{"formula": "Ta2MoSi", "sg": "P42/mmc", "xc": "PET-OMAD-S (machine-learned potential)", "lowest zone-centre optic mode frequency (negative when imaginary) [cm^-1]": 92.01}
{"formula": "ordered Cd0.8Zn0.2Te", "sg": "R3m, #160", "xc": "MACE-MPA-0+D3(BJ) (machine-learned potential)", "lowest zone-centre optic mode frequency (negative when imaginary) [cm^-1]": 17.90}
{"formula": "Mg4PtCu", "sg": "I422, #97", "xc": "BLYP", "lowest zone-centre optic mode frequency (negative when imaginary) [cm^-1]": 104.8}
{"formula": "Nb2CSb MAX phase", "xc": "MACE-MPA-0 (machine-learned potential)", "lowest zone-centre optic mode frequency (negative when imaginary) [cm^-1]": 68.99}
{"formula": "Na3Sr3AsSb2", "sg": "P-62m, #189", "xc": "DFT-LDA", "lowest zone-centre optic mode frequency (negative when imaginary) [cm^-1]": 89.01}
{"formula": "Ba2ZnSeO6", "sg": "Fm-3m, #225", "case": "(001) biaxial strain, ε = -1.2%", "xc": "DFT (PBEsol)", "lowest zone-centre optic mode frequency (negative when imaginary) [cm^-1]": 95.83}
{"formula": "PbCd3SeTe3", "sg": "Pmm2", "xc": "r2SCAN meta-GGA", "lowest zone-centre optic mode frequency (negative when imaginary) [cm^-1]": 21.88, "average high-frequency dielectric constant": 7.396, "n∞ (orientational average)": 2.720}
{"formula": "In3AlPAs3", "sg": "Pmm2, #25", "case": "at p = 4 GPa", "xc": "r2SCAN meta-GGA", "lowest zone-centre optic mode frequency (negative when imaginary) [cm^-1]": 43.01}
{"formula": "SrCr2Sb2", "sg": "P-3m1, #164", "xc": "DFT (PBEsol)", "lowest zone-centre optic mode frequency (negative when imaginary) [cm^-1]": 68.80}
{"formula": "K2InH5", "sg": "P4/mmm, #123", "xc": "DFT-LDA", "lowest zone-centre optic mode frequency (negative when imaginary) [cm^-1]": 70.79}
{"formula": "Be2Zn3S4Se", "sg": "I-4m2, #119", "case": "applied [100]–[001] shear of +1.2%", "xc": "r2SCAN meta-GGA", "lowest zone-centre optic mode frequency (negative when imaginary) [cm^-1]": 74.01, "average high-frequency dielectric constant": 5.372, "n∞ (orientational average)": 2.318}
{"formula": "AsSeBr", "sg": "P2_1/m, #11", "xc": "DFT-LDA", "lowest zone-centre optic mode frequency (negative when imaginary) [cm^-1]": 69.02}